optB86b-vdW gives parallel bilayer MoGe₂N₄, AbBcBbA BcCaCcB → AbBcBbA CaAbAaC sliding (stacking listed bottom to top, anions in uppercase) (remark: not checked against measurements; this method probably binds layers somewhat too strongly) an interlayer binding energy Eb of 25.67 meV Å⁻², a barrier height along the sliding path of 15.03 meV per unit cell and a barrier height per unit area along the sliding path of 1.919 meV Å⁻².
optB86b-vdW gives a 4-layer stack of H-MoTe2 in AbA BaB AbA BaB stacking (stacking listed bottom to top, anions in uppercase) (remark: not checked against measurements; sensitive to the choice of valence shells) an Eb per interface of 26.14 meV Å⁻².
LDA gives parallel bilayer MoSi₂N₄, AbBcBbA BcCaCcB → AbBcBbA CaAbAaC sliding (ε_biaxial = +2%, registry given bottom first, anions in caps) (remark: not checked against measurements; the LDA lacks long-range dispersion) an interlayer binding energy Eb of 9.65 meV Å⁻².
optB86b-vdW predicts that the SnSSe/HfSe₂ heterobilayer (SnSSe on top, ordered Se-Sn-S from the bottom) under interlayer sliding from AbC AcB to AbC BaC stacking (stacking written from the bottom layer up, anion sites capitalized, lattice mismatch fully accommodated by strain) (remark: not checked against measurements; sensitive to the choice of valence shells) has an E_bind in the AbC AcB configuration of 21.39 meV Å⁻², an energy barrier for layer sliding, leaving AbC AcB stacking of 21.99 meV per unit cell, a sliding barrier per area out of AbC AcB stacking of 1.816 meV Å⁻², an energy barrier for layer sliding, leaving AbC BaC stacking of 7.64 meV per unit cell and a peak shear stress τ_max, sliding from the AbC AcB stacking of 379 MPa.
LDA gives a 6-layer stack of BN in Ab Bc Ca Ab Ca Ab stacking (stacking listed bottom to top, anions in uppercase) (remark: not checked against measurements; the LDA lacks long-range dispersion) an Eb per interface of 10.28 meV Å⁻².
optB86b-vdW predicts that a 5-layer stack of MoS2 in AbA BaB AcA CbC BcB stacking (sites lettered from the bottom, anions in capitals) (remark: not checked against measurements; this method probably binds layers somewhat too strongly) has an Eb per interface of 25.29 meV Å⁻².
LDA predicts that a 4-layer stack of WSi2N4 in AbBcBbA BcCaCcB CaAbAaC BcCaCcB stacking (stacking listed bottom to top, anions in uppercase) (remark: not checked against measurements; the LDA lacks long-range dispersion) has an Eb per interface of 9.83 meV Å⁻².
LDA predicts that a bilayer of SnSSe (Se-Sn-S from the bottom) on SnSSe (S-Sn-Se from the bottom) sliding from AbC AcB to AbC BaC stacking (sites lettered from the bottom, anions in capitals) (remark: not checked against measurements; the LDA lacks long-range dispersion) has an interlayer binding energy Eb of 12.75 meV Å⁻².
rev-vdW-DF2 predicts that the PtSSe/PtS₂ heterobilayer (PtSSe on top, ordered Se-Pt-S from the bottom) under interlayer sliding from AbC AcB to AbC BaC stacking (stacking written from the bottom layer up, anion sites capitalized, lattice mismatch fully accommodated by strain) (remark: not checked against measurements; sensitive to the choice of valence shells) has an E_bind in the AbC AcB configuration of 21.40 meV Å⁻², an energy barrier for layer sliding, leaving AbC AcB stacking of 32.48 meV per unit cell, a sliding barrier per area out of AbC AcB stacking of 2.918 meV Å⁻², an energy barrier for layer sliding, leaving AbC BaC stacking of 18.21 meV per unit cell and a peak shear stress τ_max, sliding from the AbC AcB stacking of 670 MPa.
LDA gives a stack of 6 WS₂ monolayers in AbA BcB AbA CaC AbA BcB order (stacking listed bottom to top, anions in uppercase) (remark: not checked against measurements; the LDA lacks long-range dispersion) an Eb per interface of 12.09 meV Å⁻².
optB86b-vdW predicts that 5-layer WSe₂ film, AbA–CaC–BcB–CaC–AbA stacked from the bottom (stacking listed bottom to top, anions in uppercase) (remark: not checked against measurements; sensitive to the choice of valence shells) has an Eb per interface of 24.83 meV Å⁻².
r²SCAN+rVV10 gives single-layer WS₂ on top of polar single-layer α-In₂Se₃ (√7×√7 on 2×2 cells, rotated by 19°, the polar layer strained to fit, the polar layer's dipole away from WS2, which lies on its sixfold side) (remark: not checked against measurements) an interlayer binding energy Eb of 14.99 meV Å⁻², a perpendicular distance between facing atomic planes of neighbouring layers of 3.350 Å, a voltage of the top-side vacuum with respect to the bottom-side vacuum of -1.099 V and an areal density of electrons transferred from the polar layer to WS₂ of -4.08 ×10¹² cm⁻².